Calculated properties

TaSi7C8 (Cm, monoclinic), point defect V_Si (q = 0) (site 6 of 7), simulation box of 32 atoms; WC; average DOS within approximately ±0.4 eV of the Fermi level: 0.163 states/eV per atom
Sn5Te7 (P-3m1, trigonal), point defect P_Te (site 1 of 4), 1-in-21 replacement; HSE06; average DOS within approximately ±0.4 eV of the Fermi level: 0.377 states/eV per atom
SnMoSe4 (Cm), neutral Sn vacancy, 36-atom cell; r2SCAN; average DOS within approximately ±0.4 eV of the Fermi level: 0.471 states/eV per atom
Ni5Pt2Mn (Pmmm, orthorhombic), point defect Li_Ni (site 2 of 4), 1-in-20 replacement; PBEsol; average DOS within approximately ±0.4 eV of the Fermi level: 1.348 states/eV per atom; spin polarisation in the vicinity of the Fermi level: -13.76 %; total spin moment per cell: 24.72 Bohr magnetons; largest atomic spin magnetic moment: 3.244 Bohr magnetons
Au3Ba2Ge (Pmm2, orthorhombic), point defect Pd_Au (next to 3 Au), dopant: Pd, 16.7%; vdW-DF3-opt1; average DOS within approximately ±0.4 eV of the Fermi level: 0.536 states/eV per atom
Pd3Te8 (R-3, rhombohedral), point defect Pt_Pd, 1-in-9 replacement; OFR2; average DOS within approximately ±0.4 eV of the Fermi level: 0.534 states/eV per atom
Sc5Sb4Bi (Immm, orthorhombic), point defect Sn_Sb (site 2 of 2), dopant: Sn, 25%; optB88-vdW; average DOS within approximately ±0.4 eV of the Fermi level: 0.357 states/eV per atom
Ti4InN (P21/m), Pb substituting for In, 1 in 4; HISS; average DOS within approximately ±0.4 eV of the Fermi level: 0.514 states/eV per atom
InHf4N3 (P63/mmc, hexagonal); r2SCAN+SOC; average DOS within approximately ±0.4 eV of the Fermi level: 0.229 states/eV per atom
Nb3AsTe3 (P63/m, hexagonal), point defect Pb_As, 1-in-6 replacement; r2SCAN+SOC; average DOS within approximately ±0.4 eV of the Fermi level: 0.425 states/eV per atom
Ga2Cu2NiPdZr2 (P-4m2, tetragonal), point defect V_Cu (q = 0) (14-fold site), simulation box of 32 atoms; r2SCAN; average DOS within approximately ±0.4 eV of the Fermi level: 0.435 states/eV per atom
V5TaC6 (C2/m, monoclinic); rev-vdW-DF2; average DOS within approximately ±0.4 eV of the Fermi level: 0.556 states/eV per atom
Zr5C4N (C2/m, monoclinic); LDA; average DOS within approximately ±0.4 eV of the Fermi level: 0.182 states/eV per atom
Ga3Pd4Ge (R3, rhombohedral); r2SCAN; average DOS within approximately ±0.4 eV of the Fermi level: 0.226 states/eV per atom
Cu6MgO8 (Fm-3m, cubic); r2SCAN; average DOS within approximately ±0.4 eV of the Fermi level: 0.437 states/eV per atom
D022 vanadium trialuminide (I4/mmm, tetragonal); LDA; average DOS within approximately ±0.4 eV of the Fermi level: 0.308 states/eV per atom